- orthorhombic MgZr₃PdPt₂In₂ (Amm2, orthorhombic): DFT-r2SCAN K0 135 GPa
- tetragonal Mg₃₀ZnNiO₃₂ (P4/mmm, tetragonal): DFT-HSE06 maximum magnitude of the atomic-sphere moment μ(Ni) 1.70 μ_B
- Sr3Cu2Sc2O5S2 (I4/mmm): DFT-r2SCAN conduction-band density-of-states effective mass 0.42 mₑ, NC (300 K) 6.9e+18 cm⁻³, splitting between the lowest and second-lowest conduction bands 0.31 eV, valence-band hole effective mass 1.5 mₑ, hole DOS mass mdh 4.1 mₑ, 300 K effective density of valence-band states NV 2.1e+20 cm⁻³
- tetragonal MgCoNi₂C (P4/mmm, tetragonal): DFT-r2SCAN Co atomic magnetic moment μ(Co) 1.42 μ_B, Ni atomic magnetic moment μ(Ni) -0.10 μ_B
- Nd4PdO7 (P-1): DFT-r2SCAN ⟨q_Bader⟩(Nd) 2.17 e, ⟨q_Bader⟩(Pd) 0.72 e, ⟨q_Bader⟩(O) -1.34 e
- trigonal TlLaSnCl₆ (P3̄1c, trigonal): r2SCAN+rVV10 average Bader volume per Tl atom 33.2 Å^3, average Bader volume per La atom 21.1 Å^3, average Bader volume per Sn atom 22.3 Å^3, average Bader volume per Cl atom 36.0 Å^3
- NaLi2(NH)(NH2) (Pm): r2SCAN + SOC energy separation of the spin-split valence bands 0.00 meV, spin splitting of the conduction band 0.00 meV
- orthorhombic Y₂PdCuGa₄ (Amm2, orthorhombic): DFT-r2SCAN real permittivity ε′ at 633 nm -1.8, imaginary dielectric function ε2(633 nm) 23